Computed values

compound; space group; case; functional; volume [Å³/atom]
TaNb3VN5; R3m, rhombohedral; -; PET-MAD-S 1.6 (machine-learned potential); 10
Sb2Te; P4/nmm, tetragonal; -; PBE+D3; 30
Al4P2AsSb; Pmm2, orthorhombic; -2% uniaxial strain parallel to [010]; LDA; 22
Si2GeO6; C222, orthorhombic; +2.25% isotropic strain within the (001) plane; GGA-PBEsol; 15
La4S5O; Cm, monoclinic; -; MACE-MPA-0+D3(BJ) (machine-learned potential); 25
BaAl2ZrO6; P4/mmm, tetragonal; -; SCAN; 10
γ-Nb4N3; -; -2.4% isotropic strain within the (001) plane; PET-OMAD-S (machine-learned potential); 11
RhAl3; Pm-3m, cubic; -; GGA-PBEsol; 14